Simulation summary

We ran DFT (PBEsol) on ZrSiC$_2$ (space group P3m1) ((0001)-plane biaxial strain: -2%) and found that its calculated direct band gap is 0.554 eV.
As measured, MnAu (CsCl type, tetragonally distorted at room temperature, P4/mmm) has an ordered moment of 4.6 μB (for Mn, extrapolated to 0 K). We ran DFT (PBE) on MnAu (space group C2/m) and found that its D(E) averaged from about 0.4 eV below to about 0.4 eV above E$_F$ is 0.766 states/eV per atom and its max. atomic spin moment m$_s$ is 3.571 μB.
When NbTi3O8 (space group Pmm2) is calculated with PW91 (remark: doubtful), the D(E) averaged from about 0.4 eV below to about 0.4 eV above E$_F$ is 0.324 states/eV per atom.
We ran DFT (PBE) on LaBiAl$_2$O$_6$ (space group P4$_2$/mcm) and found that its hole effective mass (harmonic mean over directions) is 1.058 m_0.
When ZnAl$_2$P$_2$I$_2$ (space group Fmm2) (C2 ordering, 100% unlike pairs) is calculated with HSE06 hybrid DFT, the calculated band gap is 2.01 eV.
We ran PBE0 on Al$_7$PAs$_6$ (space group R3) and found that its calculated band gap is 2.83 eV.
Experimentally, SrWO4 (I41/a) has a bulk modulus of 64 GPa. We ran r2SCAN meta-GGA on SrWO$_4$ (space group I4$_1$/amd) and found that its bulk modulus is 68 GPa.
We ran PBE+D3(BJ) on BiSe$_2$ (space group C2/m) and found that its unit-cell edge length a is 16.71 angstrom, its lattice parameter b is 4.129 angstrom, its c lattice constant is 11.80 angstrom, its calculated density is 7.607 g/cc, its nearest-neighbor distance averaged over all atoms is 2.646 angstrom and its conventional unit cell angle β is 128.1 deg.
We ran PET-OMat-S (machine-learned potential) on Ni$_2$Pt (space group Immm) and found that its enthalpy of formation is -0.08 eV/atom.
We ran PBE+D3(BJ) on a free-standing 2D crystal of SnSSe (remark: doubtful) and found that its ionization potential (IP) is 5.96 eV.
We ran r2SCAN meta-GGA on Ti$_2$SeTe$_3$ (space group P2$_1$/m) (at the lattice parameters of Mo$_2$SeTe$_3$) and found that its calculated band gap is 0.00 eV.
We ran DFT (PBEsol) on NaNbO2 (space group P63/mmc) and found that its calculated direct band gap is 1.657 eV.